Calculated properties

Within r2SCAN's bands fitted to HSE06's (with spin-orbit coupling), LuYCBr2 (space group P3m1) (temperature: 300, bands: hse06, carriers: electrons, doping: 19) is found to have a band gap used in the calculation (HSE06 with spin-orbit coupling) of 1.47 eV.

Within r2SCAN, the uranium tungsten boride UWB4 (space group #65) is found to have a formation energy from the elements of -0.54 eV atom⁻¹.

the indium aluminum selenide InAlSe3 (space group #160) was studied in r2SCAN+rVV10, where its cell volume per atom equals 25.4 Å³ per atom.

Within r2SCAN, the sodium rhenium nitride NaReN2 (space group #11) is found to have a formation energy from the elements of -0.26 eV atom⁻¹.

the zinc tin sulfide ZnSnS2 (space group #62) was studied in r2SCAN, where its electronic part of the relative permittivity (εel) equals 7.74, its min. optical phonon freq. (Γ point) equals 37 cm-1 and its highest zone-centre phonon wavenumber with the longitudinal-optical (LO) correction equals 345 cm-1.

B1 yttrium monoarsenide was studied in PBEsol, where its ρ(300 K) for 8 nm × 8 nm wire equals 69.7 μΩ·cm.

Ag3HS2 (space group #166) was studied in GW (G0W0 from r2SCAN), where its calculated band gap equals 2.67 eV.

Within PBE, NaCu2P2 (space group I4/mmm) is found to have a magnetization M of 0.00 Bohr magnetons per atom.

Within an independent-particle absorption spectrum (r2SCAN+D4, shifted to HSE06's gap), NbBr5 (space group C2/m) is found to have an independent-particle electronic dielectric constant of 5.33, a variation of the optical absorption onset with polarisation of 0.06 eV and a calculated offset of the absorption edge above Eg of 0.17 eV.

the K-Hg-Bi compound KHgBi (space group #129) was studied in r2SCAN with spin-orbit coupling, where its Eg (r2SCAN+SOC) equals 0.00 eV and its r2SCAN topological gap equals 0.00 eV.

Within r2SCAN+rVV10, MgP4 (space group P21/c) (remark: without LO-TO splitting) is found to have a highest-frequency Γ mode without LO–TO splitting of 492 cm-1.

Within r2SCAN, chalcopyrite BeSnAs2 (space group #122) is found to have a magnetization M of 0.00 Bohr magnetons per atom.

the Ba-Au-Tl-Pb compound BaAuTlPb2 (space group #107) was studied in r2SCAN, where its crystal density equals 10.14 g/cm^3, its E_compound − E_competing phases equals -3 meV per atom, its cohesive energy of the solid equals 3.10 eV atom⁻¹ and its electronic DOS g(EF) equals 0.41 per eV per atom.

Within r2SCAN, of the electrons alone, at long wavelengths, rubidium fluoroborate (space group #216) is found to have a birefringence magnitude of 0.000 and a RI of 1.334. Experiment gives RbBF4 (Pnma) a refractive index of 1.333 (at 589 nm).

Cs4KLiGa2F12 (space group R-3m) was studied in r2SCAN, where its cell volume per atom equals 17.6 Å³ per atom.

Within r2SCAN+rVV10, the palladium niobium telluride PdNb2Te6 (space group #12) is found to have a hyperbolic window width ΔE of 0.04 eV, a C* of 3, a L* colour parameter of 71, a CIELAB red–green component of 3, a colour coordinate b* of 1 and a smallest eigenvalue of the plasma frequency tensor of 0.70 eV.